Computed values

Compound & Space group & Theory & Remark & Result \\
\hline
La$_{2}$RhAu$_{3}$Ga$_{4}$ & P$\bar{4}$m2, tetragonal & r²SCAN & - & calculated energy gap 0.00 eV \\
Tl$_{2}$PuSbTe$_{4}$ & P2/m, monoclinic & HSE & - & calculated energy gap 0.52 eV \\
ThIr$_{3}$B$_{2}$ & P6/mmm, hexagonal & r²SCAN & metallic, and in good metals electrons carry most of the heat & Pugh ratio (K/G) 1.97; longitudinal sound velocity 5.23 km/s; shear sound velocity 2.88 km/s; average sound velocity 3.21 km/s; Debye temperature T$_{D}$ 397 K; minimum phonon thermal conductivity 1.1 W m⁻¹ K⁻¹ \\
Ti13Co8Al9 & R3m & r²SCAN & - & orbital-resolved DOS at E$_{F}$ for Ti 3d (eV⁻¹ per Ti atom) 0.43; orbital-resolved DOS at E$_{F}$ for Co 3d (eV⁻¹ per Co atom) 0.29; orbital-resolved DOS at E$_{F}$ for Al 3p (eV⁻¹ per Al atom) 0.086 \\
half-Heusler HfCoSb & - & r²SCAN & - & minimum Co–Sb interatomic distance 2.61 Å; minimum Hf–Co interatomic distance 2.61 Å \\
La$_{2}$IrAgZn & P2$_{1}$/m, monoclinic & r²SCAN & - & absorption cross section per unit volume of a small sphere in water from 400 to 700 nm 18 μm²/μm³; absorption cross section per unit volume of a small sphere in water from 700 to 1350 nm 6.0 μm²/μm³ \\
NiTiF$_{6}$ & R$\bar{3}$, rhombohedral & r2SCAN+U & - & minimum Ti–F interatomic distance 1.87 Å; minimum Ni–F interatomic distance 2.00 Å \\
Sc$_{3}$OsC$_{3}$ & Cmcm, orthorhombic & r²SCAN & - & bare plasma frequency ω$_{pl}$ 2.69 eV; root-mean-square Fermi velocity 2.66 ×10⁵ m/s; ρ·λ 19.2 ×10⁻¹⁶ Ω m²; minimum plasma frequency 2.01 eV; maximum plasma frequency 3.37 eV; ρ$_{0λ}$ along the best axis 12.3 ×10⁻¹⁶ Ω m² \\
C9H10EuN3O9 & P-1 & r2SCAN+rVV10 & - & in-plane hole effective mass 6.5 m_0; density of states effective mass of holes 9.0 m_0; effective density of states at the valence band edge at 300 K 6.8e+20 cm^-3; separation of the two highest valence bands in the VBM spin channel 0.06 eV; absolute energy difference between the majority- and minority-spin VBMs 0.01 eV \\
ScAgGa & Imm2, orthorhombic & r²SCAN & - & imaginary part of the dielectric constant due to interband transitions at 3 eV 11; imaginary part of the dielectric constant due to interband transitions at 5 eV 7.5 \\
ivsite (Na$_{3}$(HSO$_{4}$)(SO$_{4}$)) & - & r²SCAN & - & E$_{form}$ -1.80 eV atom⁻¹ \\
YAuSi$_{2}$ & P2$_{1}$/m, monoclinic & r²SCAN & - & mean Bader effective charge Q$_{B}$ of Y 1.71 e; mean Bader effective charge Q$_{B}$ of Au -1.36 e; mean Bader effective charge Q$_{B}$ of Si -0.18 e \\
LiTl$_{2}$CdBr$_{5}$ & Cmc2$_{1}$, orthorhombic & r2SCAN+rVV10 & - & centroid of the occupied Br 4p PDOS (E$_{VBM}$ = 0) -2.08 eV \\
ZrSb2 & Pnnm & r²SCAN & - & mean Bader effective charge Q$_{B}$ of Zr 1.42 e; mean Bader effective charge Q$_{B}$ of Sb -0.71 e \\
Cs$_{3}$Bi$_{2}$F$_{9}$ & P321, trigonal & r²SCAN & - & mean Bader effective charge Q$_{B}$ of Cs 0.93 e; mean Bader effective charge Q$_{B}$ of Bi 2.19 e; mean Bader effective charge Q$_{B}$ of F -0.80 e \\
HfMoCr & Imma, orthorhombic & r²SCAN & - & bare plasma frequency ω$_{pl}$ 2.80 eV; root-mean-square Fermi velocity 2.99 ×10⁵ m/s; ρ·λ 21.0 ×10⁻¹⁶ Ω m²; minimum plasma frequency 2.22 eV; maximum plasma frequency 3.21 eV; ρ$_{0λ}$ along the best axis 17.4 ×10⁻¹⁶ Ω m² \\